First-principles data

Calculations on BrCl2Eu in Pm with r2SCAN+rVV10 yield a states at the Fermi level of 0.58 per eV per atom.
With r²SCAN, we obtain for CaCo5Zn7 in Imm2 a states at the Fermi level of 0.27 per eV per atom.
Calculations on BiCTi6 in R-3m with r²SCAN yield a states at the Fermi level of 0.47 per eV per atom.
With r²SCAN, we obtain for Ca2CuNNi in P4/mmm a states at the Fermi level of 0.38 per eV per atom.
With r²SCAN, we obtain for Ba2Ni2Zn7 in P-1 a states at the Fermi level of 0.44 per eV per atom.
With r²SCAN, we obtain for ordered W0.375Mo0.625 in Im-3m a states at the Fermi level of 0.47 per eV per atom.
Calculations on CrMnPt6 in P-6m2 with r²SCAN yield a states at the Fermi level of 1.08 per eV per atom.
With r²SCAN, we obtain for Dy3Ni6Si2 in Im-3m a states at the Fermi level of 0.26 per eV per atom.